clean Ir(111), C atom (in C6H18HfN3; bonded to 3 H and N; C-N 1.45 Å) of the adsorbed product of the step Hf(NMe2)4 → Hf(NMe2)3* + NMe2*, coverage 0.98 × 10¹⁴ cm⁻²; RPBE ΔSCF on r²SCAN+rVV10 geometries (remark: not checked against measurements; the product may have lower forms; the hole is probably overscreened in this small cell); BE(C 1s) + Φ(adsorbate-free surface) − BE(C 1s, C bonded to 3 H and N in Hf(NMe2)4 gas): 0.08 eV
the gas-phase dissociative ionization e⁻ + InMe2(OSiMe3) → InMe(OSiMe3)⁺ + CH3 + 2 e⁻; r²SCAN-D4//ωB97X-D3(BJ) (remark: not checked against measurements); 0 K thermochemical threshold energy: 8.80 eV
the gas-phase dissociative electron attachment e⁻ + AsH(iPr) → As(iPr)⁻ + H; CCSD(T)//ωB97X-D3(BJ) (remark: not checked against measurements); 0 K thermochemical threshold energy: 2.02 eV
the gas-phase dissociative electron attachment e⁻ + ClF4 → ClF3 + F⁻; CCSD(T)//ωB97X-D3(BJ) (remark: not checked against measurements); 0 K thermochemical threshold energy: -2.92 eV
O2 adsorbed on Si-terminated NbSi2(10-12); rev-vdW-DF2 (remark: some starts fell apart, so it may be short-lived); ZPE change on adsorption: 0.04 eV; adsorbate net charge from Bader charge analysis: -1.38 e; ΔΦ (after minus before adsorption) at one adsorbate per 1.53 nm²: 0.25 eV; largest harmonic frequency of the adsorbed species: 623 cm⁻¹
amorphous InGaZnO_x (In/Ga/Zn molar ratio 3/1/1), Zn atom (bonded to 4 O at 1.92 to 2.00 Å), pristine, quenched model 1; r²SCAN with semicore states (remark: such values missed their lab check; a learned potential made the glass; the sign means little, as η is near 1); C_Q(⁶⁷Zn): -9.7 MHz
gallium-doped wurtzite ZnO (8.33% of the cation sites) with 4.17% compensating cation vacancies, unstressed, disorder represented by a single Zn₄₂Ga₄O₄₈ quasirandom cell; DFT-HSE06 (remark: this method missed its lab check); computed VBM–CBM gap (counting any defect levels): 2.26 eV
amorphous SiCN:H with a hydrogen content of 39 at.% (simulation cell Si₃₆N₂₂C₂₈H₅₄), reaction Si-C + HF → Si-F + H-C of one molecule with one Si-C bond, one bond chosen for a low TS, 1.92 Å long, coordination 2 N + 2 C at the attacked Si and 1 H + 3 Si at the leaving C, angles to the bond at that C 93°, 102°, 146°; r²SCAN+rVV10 (remark: this method missed its lab check on reaction energies; the glass is a bond-switching model); energy of the product minus that of the free molecule plus the empty glass: -1.78 eV
EtOH adsorbed on fluorinated rutile TiO2(110), with 5.2 terminal F and 5.2 bridging F per nm², associative (non-dissociative) adsorption at 0.87 nm⁻²; r²SCAN+rVV10 (remark: the surface is metastable, as it has a lower form); surface deformation energy: 1.00 eV; adsorbate strain energy (distortion/interaction analysis): 0.05 eV; adsorbate-surface interaction energy E_int at the adsorbed geometry: -1.73 eV; nonlocal vdW term of the adsorption energy: -0.30 eV
amorphous oxide of In and Zn in the atomic ratio 1:1, Zn atom (bonded to 4 O; to 5 O without the defect; 3.23 Å from the defect) at an O vacancy holding one H (charge +1; as H on metal; the missing O was bonded to 3 In and 1 Zn; nearest metals In at 2.0 Å, In at 2.3 Å, In at 2.5 Å, Zn at 2.6 Å and Zn at 2.6 Å); DFT-r2SCAN (remark: such values missed their lab check; a learned potential made the glass); C_Q(⁶⁷Zn): -21.0 MHz; η (EFG): 0.79
N dangling bond (backed by two Si) near the interface of Si₃N₄ on the polar faces of GaN, 4.8 Å into the amorphous Si3N4 from interface 2, the N face, (000-1), of GaN against Si3N4, total charge 0, reaction: N• + H2 → N-H + H; r²SCAN + harmonic transition-state theory (remark: one path at one site in one model; only H's modes are counted; no tunnelling; not checked against measurements); ratio of reverse rate constants for H and D, k_r(H)/k_r(D), at 125 °C: 1.9; ratio of reverse rate constants for H and D, k_r(H)/k_r(D), at 400 °C: 1.7
scission of surface-bound Mo(PF₂)₂(PF₃)₂ into surface-bound Mo(PF₂)₂(PF₃) and PF₃ on Mo(110); harmonic transition-state theory on optB88-vdW//rev-vdW-DF2 (remark: the same calculation in rev-vdW-DF2 missed its lab check on barriers; only an estimate, as no saddle converged); log₁₀ of the forward rate constant k_f (s⁻¹) at 200 °C: 6.9; log₁₀ of the forward rate constant k_f (s⁻¹) at 300 °C: 8.1; log₁₀ of the forward rate constant k_f (s⁻¹) at 400 °C: 9.0
gas-phase reaction CH3C(CH2)NC(CH3)NC(CH3)CH3 → CH3C(CH2)NCNC(CH3)CH3 + CH3; r²SCAN-D4//PBE0-D3(BJ) (remark: not checked against measurements); ΔH_298K of reaction: 292.6 kJ mol⁻¹
Hf(N(CH₃)₂)3 adsorbed on Hf/N-terminated HfN(100); rev-vdW-DF2 (remark: the program warned about an electronic state); adsorbate net charge from Bader charge analysis: -0.53 e; ΔΦ (after minus before adsorption) at one adsorbate per 1.54 nm²: 0.10 eV; largest harmonic frequency of the adsorbed species: 2995 cm⁻¹
the aqueous reaction HF + Ge(OH)3(GeH3) → GeH4 + GeF(OH)3, undissociated molecules at 1 mol/L in pure water, no explicit solvent; LC-ωPBE-D3(BJ)/SMD//B3LYP-D4 (remark: checked against only a few measurements; the continuum hydrates HF too weakly); G(products) − G(reactants) at 25 °C: -30.4 kJ mol⁻¹
clean W(110), HfI4 adsorbed on a full inhibitor layer of 3-hexyne (bound by hexyne → C6H9* + ½ H2; 3.4 per nm²), slab cell with a surface area of 1.48 nm²; transition-state theory on r²SCAN+rVV10 (remark: not checked against measurements; with estimated vibrations); log10 of the molecular desorption rate constant in s⁻¹ at 150 °C: 11.9
wurtzite GaN (P63mc), Si on N's site, net spin 1 μB at charge +4 and 0 μB at charge +3, in a metastable form at charge +4; DFT-HSE06 (remark: it has rearranged away from the named sites; one charge is never the lowest (negative U); the same atoms are lower as another defect; an unsure charge correction); charge-state transition level (4+/3+) referenced to the VBM: 0.65 eV; charge-state transition level (4+/3+) under the CBM: 2.56 eV
amorphous Si₃N₄ with 4.3×10¹⁴ cm⁻² NH₂ and 4.3×10¹⁴ cm⁻² NH, trichloro(cyclopentadienyl)hafnium adsorbed, slab cell with a surface area of 1.16 nm²; r²SCAN+rVV10 (remark: one patch of a glass that a learned potential made; the slab has a lower form); shortest Hf–N distance between the molecule and the surface (Hf in the molecule, N in the surface): 2.36 Å; shortest Cl–H distance between the molecule and the surface (Cl in the molecule, H in the surface): 2.18 Å; Δd_max(Hf–Cl)/d_0 upon adsorption: 10 %; net QTAIM (Bader) charge of the adsorbed species: -0.14 e
Cu2O(100) with 5.6 bridging OH per nm² (a model of copper's native oxide), reaction O-H* + MoOF4 → O-MoOF3* + HF, 1.43 nm² cell, gas at 10 Pa; transition-state theory on rev-vdW-DF2//r²SCAN+rVV10 (remark: this method missed its lab check on sticking probabilities; a lower path may exist; an electron probably moves on adsorption); log10 of the net rate per site in s⁻¹ at 150 °C, ignoring competing reactions: 4.1; log10 of the net rate per site in s⁻¹ at 250 °C, ignoring competing reactions: 4.1; log10 of the net rate per site in s⁻¹ at 350 °C, ignoring competing reactions: 3.8; log10 of the net rate per site in s⁻¹ at 450 °C, ignoring competing reactions: 3.4
diamond cubic Si (Fd-3m), As on Si's site next to a vacancy of Si, net spin 0 μB at charge +1 and 1 μB at charge 0; HISS (remark: this method missed its lab check); charge-state transition level (+/0) referenced to the VBM: 0.31 eV; charge-state transition level (+/0) under the CBM: 1.11 eV
bare rutile SnO2(110), recoil ejection of O from the surface, 1.29 nm² slab at 0 K, outermost O with 2 bonds to substrate Sn, launched at 6.169 eV along the outward normal, single run; r²SCAN molecular dynamics; peak restoring force on O: 5.26 eV/Å; displacement of O along the outward surface normal at the maximum restoring force: 0.71 Å; exit angle relative to the surface normal as the oxygen breaks free: 0 °; lateral kinetic energy of the O atom as it clears the surface: 0.00 eV; kinetic energy of the substrate when O clears the surface: 0.43 eV; maximum substrate atom displacement at the moment of O escape: 0.20 Å
monoclinic HfO₂ (P2₁/c), C substitutional on O adjacent to a C substitutional on O, energetically preferred configuration in each charge state; DFT-r2SCAN (remark: not checked against measurements); charge-state transition level (2+/+) referenced to the VBM: 2.75 eV; pressure coefficient of the energy separation from the VBM up to the (+2/+1) level: -5 meV/GPa; pressure coefficient of E_C − ε(+2/+1): 10 meV/GPa
GaInO₄Zn (P2/m), H interstitial adjacent to a missing Ga atom, cation-ordered cell, M = 1 μB at charge +1, M = 0 μB at charge 0; DFT-HSE06 (remark: one charge is never the lowest (negative U)); total mass-weighted distortion ΔQ (+1/0): 3.14 amu^½ Å; maximum atomic displacement between charge states +1 and 0: 0.15 Å
Cd₂Lu (P6/mmm), (112̄0) single crystal, in-plane transport perpendicular to [0001], fully diffuse surface scattering (p = 0); PBEsol + a Boltzmann size-effect model (remark: not checked against measurements; its bulk resistivity comes from a calculation that missed its lab check; the phonons aren't converged; the lattice has imaginary phonons at 295 K in one or more functionals); 295 K resistivity of a square nanowire, 5 nm × 5 nm cross-section: 44.2 μΩ·cm; 295 K resistivity of a square nanowire, 10 nm × 10 nm cross-section: 30.6 μΩ·cm; 295 K resistivity of a square nanowire, 20 nm × 20 nm cross-section: 23.8 μΩ·cm
amorphous In2O3, O atom (bonded to 3 In; 2.52 Å from the defect) at interstitial H (charge -1; as H on metal; nearest metals In at 1.9 Å, In at 2.0 Å, In at 2.8 Å, In at 2.8 Å and In at 3.1 Å); DFT-r2SCAN (remark: such values missed their lab check; a learned potential made the glass; usually not the lowest form at this charge; includes a lasting rearrangement of the glass); ¹⁷O quadrupole coupling constant (C_Q): 3.98 MHz; η (EFG): 0.28
gas-phase dissociative electron attachment e⁻ + Ta(NtBu)H3 → Ta(NtBu)H2 + H⁻; PBE0-D3(BJ)//ωB97X-D3(BJ) (remark: not checked against measurements); 0 K thermochemical threshold energy: 2.71 eV
gas-phase dissociation HfCpH3 → HfCpH2 + H; r²SCAN-D4//ωB97X-D3(BJ) (remark: not checked against measurements); bond dissociation energy D_0: 3.25 eV
the gas-phase dissociative electron attachment e⁻ + SnHBr → SnBr⁻ + H; PBE0-D3(BJ)//ωB97X-D3(BJ) (remark: not checked against measurements); 0 K thermochemical threshold energy: 0.97 eV
Ni(CH₃N(CH₃)CHCH(CH₃)O) adsorbed on Si-terminated NiSi₂(111); rev-vdW-DF2; shortest Ni-Si distance (adsorbate Ni, surface Si): 2.24 Å; shortest adsorbate-surface Ni-Ni bond length: 2.57 Å; shortest O-Si distance (adsorbate O, surface Si): 1.69 Å; shortest C-Si distance (adsorbate C, surface Si): 1.97 Å; length of the longest C-C bond within the adsorbed species: 1.55 Å; intra-adsorbate C–O bond length: 1.44 Å
rutile TiO₂ with 1 Mg_Ti and 1 V_O per 8-f.u. cell, lowest-energy arrangement considered, (110) film with in-plane lattice parameters fixed to those of MoO₂, SG P1; r²SCAN+rVV10 (remark: not checked against measurements; for one orientation of the dopants); average bond length at the Mg sites: 1.973 Å; smallest nearest-neighbor distance around Mg: 1.882 Å; effective coordination number (ECN) of magnesium: 4.7; largest deviation of Mg from its ideal lattice site: 0.09 Å; average bond length at the Ti sites: 1.903 Å; smallest nearest-neighbor distance around Ti: 1.720 Å
one Li atom on free-standing graphene with a single C vacancy, at 2% biaxial tension; rev-vdW-DF2 on r²SCAN+rVV10 geometries (remark: the same calculation in r2SCAN+rVV10 missed its lab check); −ΔE_ads at the most stable site, relative to the free atom: 2.93 eV; E_TS − E_free atom for penetration through the sheet: -0.55 eV
polar orthorhombic (Pca21) Hf0.5Zr0.5O2 with Al on 6.25% of the cation sites and compensating vacancies on 1.56% of the O sites, (001) film at 0% biaxial strain, one quasi-random Hf15Zr15Al2O63 cell, lowest unconstrained path found for polarization reversal in 32 formula units; r²SCAN+rVV10 (remark: the saddle is unconfirmed); V_TS per cation: 33.28 Å^3; computed VBM–CBM gap (at the transition state): 4.07 eV